Computed values

We ran r²SCAN+rVV10 on monolayer WS2 with an adsorbed Cu_3 cluster (lowest-energy non-flat-lying structure) (remark: the program warned about an electronic state) and found that its shortest Cu-Cu distance in the cluster is 2.29 Å, its d_min(S_surf) is 2.23 Å, its net Bader charge of the cluster is 0.55 e, its cluster net spin magnetic moment from Hirshfeld analysis is 0.3 μ_B and its adhesion energy relative to the free cluster frozen in its supported geometry (positive = bound) is 2.36 eV.
We ran r²SCAN+rVV10 on a surface N atom (bonded to 2 H and Si, and to Hf of the adsorbate; donating an H bond to N; level with the adsorbate-free surface's top heavy atom) beside the adsorbed product of the step N-H* + HfCl4 → N-HfCl3* + HCl on amorphous Si3N4 slab terminated by NH2 (4.3 nm⁻²) and NH (4.3 nm⁻²) (coverage 0.86 × 10¹⁴ cm⁻²) (remark: one small patch, and a learned potential made the glass; the surface is metastable, as it has a lower form; the product may have lower forms) and found that its bonded N–H distance is 1.02 Å, its bonded N–Si distance is 1.77 Å, its interatomic distance of the N-Hf bond (substrate to adsorbate) is 2.37 Å and its H···N distance of the donated hydrogen bond is 2.31 Å.